DFT results

We ran WC on Pd5InAs in P4/mmm, no. 123 (+2% biaxial strain in the (001) plane) and found that its calculated band gap is 0.00 eV.
We ran PBE on TiW in Cmmm (+3.6% uniaxial strain along [001]) and found that its a-axis lattice constant is 3.132 Å, its lattice constant b is 4.508 Å, its lattice parameter c is 4.649 Å, its D_calc is 11.72 g/cm3, its mean nearest-neighbor separation is 2.745 Å and its minimum first-shell distance around Ti is 2.745 Å.